1. Sc2Zr3C4 in C2/m, No. 12: DFT-r2SCAN formation enthalpy -0.84 eV per atom
2. RhIrZnSi in F-43m: DFT-r2SCAN real permittivity ε′ at 633 nm 3.5, imaginary part of the dielectric constant at a wavelength of 633 nm 16
3. Ho7PtI12 in R-3, No. 148: r2SCAN+rVV10 (remark: 4f levels left out) energy above hull (E_hull) 7 meV per atom, mass per unit volume 6.68 g/cm³, net non-4f magnetic moment 0.00 μB per formula unit, formation energy per atom including spin-orbit coupling -1.469 eV per atom [experimental value: density = 6.452 g/cm³ (single crystal, 293 K, X-ray density, single-crystal X-ray diffraction)]
4. NaFeO2 in Pna21: r2SCAN+U elastic shear modulus 28.7 GPa, Young's modulus of elasticity 76.6 GPa, transverse contraction ratio 0.33, mass per unit volume 3.39 g/cm³, incompressibility K 75.6 GPa, universal anisotropy factor AU 0.39 [experimental value: density = 3.36 g/cm³ (β, orthorhombic, calculated from X-ray cell)]